Simulation summary

r2SCAN gives rhombohedral MgIn$_3$Sn$_3$ (#148) an interband ε2 (0.5 eV) of 293, an interband ε2 (0.75 eV) of 148, an interband ε2 (1 eV) of 86, an interband ε2 (1.25 eV) of 53, an interband ε2 (1.5 eV) of 39 and an interband ε2 (2 eV) of 21.